DFT results

CdHgS$_2$ [P3m1, trigonal], superlattice period 3 + 3
functional: mBJ
calculated band gap: 1.25 eV

BaSrAu$_4$ [C2/m, monoclinic]
functional: r2SCAN
volume: 26.9 Å³ per atom